First-principles data

We ran r2SCAN on Np₂Zr₃Si₄ in P2₁ and found that its formation energy is -0.71 eV/atom.

When CsLaFeI₇ in R3m is calculated with PBE, the formation energy is -0.96 eV/atom.

When CoPt₃O₆ in Cmmm is calculated with r2SCAN, the formation energy is -0.76 eV/atom.

We ran vdW-DF-cx on KCaBiI₆ in P312 and found that its formation energy is -1.04 eV/atom.

When Ba₄Sr₂Ta₂O₁₁ in I4/m is calculated with HSE06, the formation energy is -2.94 eV/atom.

When CaAl₂P₂ in P6₃/mmc is calculated with HSE06, the formation energy is -0.86 eV/atom.

We ran r²SCAN+rVV10 on CsAgCl₂ in I4/mcm and found that its formation energy is -1.48 eV/atom.

We ran r2SCAN on CuNb₂CS₂ in P3m1 and found that its formation energy is -0.85 eV/atom.

We ran PBE on TaFeAs₄ in Cm and found that its formation energy is -0.20 eV/atom.

When RbCr₃O₆ in C2/m is calculated with r2SCAN, the formation energy is -2.24 eV/atom.

When Li₄Cr₅O₁₁ in C2/m is calculated with r2SCAN, the formation energy is -2.26 eV/atom.

We ran r2SCAN on LiMgSbO₄ in Imma and found that its formation energy is -2.17 eV/atom.

When LiFe₂CrO₄ in C2 is calculated with r²SCAN+U, the formation energy is -1.88 eV/atom.

When La₅RhTe₄ in R3̄m is calculated with r2SCAN, the formation energy is -1.56 eV/atom.

We ran r2SCAN on TcMnP₂ in Pmn2₁ and found that its formation energy is -0.64 eV/atom.

When CsCu₂VSe₄ in Ama2 is calculated with r2SCAN, the formation energy is -0.86 eV/atom.